Computed values

When the reaction PH3(g) + H* → PH2* + H2(g) (exchange with a surface group; the two bonds swap partners) at a surface Si atom on H-covered Si(001)-2×1 (2.36 nm² supercell) is calculated with transition-state theory on ωB97M-V//r2SCAN+rVV10 with a CCSD(T) cluster correction (remark: not checked against measurements), the log10 of the rate of crossing the barrier in s⁻¹ (from the gas at 1 Torr, per free site, 400 °C) is -14.3, the log10 of the rate of crossing the barrier in s⁻¹ (from the gas at 1 Torr, per free site, 600 °C) is -10.3, the log10 of the rate of crossing the barrier in s⁻¹ (from the gas at 1 Torr, per free site, 800 °C) is -7.7, the log10 of the rate of crossing the barrier in s⁻¹ (from the gas at 1 Torr, per free site, 1000 °C) is -5.9, the log10 of the rate constant of crossing the barrier in s⁻¹ (from the adsorbed state, 400 °C) is -6.6 and the log10 of the rate constant of crossing the barrier in s⁻¹ (from the adsorbed state, 600 °C) is -2.3.
When the reaction O-SiMe2(NMe2)* + NH2 → O-SiMe(NMe2)(CH2)* + NH3 (hydrogen abstraction by a radical; following O-H* + SiMe2(NMe2)2 → O-SiMe2(NMe2)* + HNMe2; the grafted Si is bonded to one O of the surface) on α-cristobalite SiO2(101) with 4.9 single silanols per nm² (1.63 nm² cell) is calculated with transition-state theory on ωB97M-V//r2SCAN+rVV10 with a CCSD(T) cluster correction (remark: not checked against measurements; depends on whether the radical takes a hydrogen bond), the log10 of the rate of crossing the barrier in s⁻¹ (from the gas at 1 Torr, per free site, 100 °C) is -2.0, the log10 of the rate of crossing the barrier in s⁻¹ (from the gas at 1 Torr, per free site, 200 °C) is -0.9, the log10 of the rate of crossing the barrier in s⁻¹ (from the gas at 1 Torr, per free site, 300 °C) is -0.1, the log10 of the rate of crossing the barrier in s⁻¹ (from the gas at 1 Torr, per free site, 400 °C) is 0.5, the log10 of the rate constant of crossing the barrier in s⁻¹ (from the adsorbed state, 100 °C) is 4.9 and the log10 of the rate constant of crossing the barrier in s⁻¹ (from the adsorbed state, 200 °C) is 6.4.
We ran transition-state theory on rev-vdW-DF2//r2SCAN+rVV10 on the reaction PH3(g) + H* → PH2* + H2(g) (exchange with a surface group; the two bonds swap partners) at a surface Si atom on H-covered Si0.5Ge0.5(001)-2×1, strained to the lattice of Si (−2.0%) (2.36 nm² cell) (remark: not checked against measurements; one random arrangement of the alloy) and found that its log10 of the rate of crossing the barrier in s⁻¹ (from the gas at 1 Torr, per free site, 400 °C) is -10.7, its log10 of the rate of crossing the barrier in s⁻¹ (from the gas at 1 Torr, per free site, 600 °C) is -7.5, its log10 of the rate of crossing the barrier in s⁻¹ (from the gas at 1 Torr, per free site, 800 °C) is -5.4 and its log10 of the rate of crossing the barrier in s⁻¹ (from the gas at 1 Torr, per free site, 1000 °C) is -4.0.